## In2Al2AsBi3 in P-4m2
DFT (r2SCAN) results
C44: 27.09 GPa
polycrystalline Poisson's ratio ν (Hill average): 0.292
longitudinal wave speed cL in a polycrystal: 3.416 km s⁻¹
transverse elastic wave velocity in the polycrystal: 1.850 km s⁻¹
Debye temperature from elastic constants: 192.6 K